Computed values

Calculations on Ba3Sr5Sn16 (Pm) with AM05 (remark: doubtful: it includes the strain energy of another functional's geometry) yield an excess enthalpy over a mechanical mixture of Pnma BaSn2 and Pnma SrSn2 of 15.44 meV atom⁻¹.